Formula, Symmetry, Functional, ΔH_mix relative to ScRhTe (F4̄3m) and YRhTe (F4̄3m) [meV/atom]
YScRh2Te2, P-4m2, mBEEF, 11.97